{"formula": "calcite CaCO3", "sg": "R-3c, rhombohedral", "xc": "DFT (r2SCAN)", "bulk modulus K [GPa]": 83, "experiment": "bulk modulus 69 GPa (calcite, 298 K)"}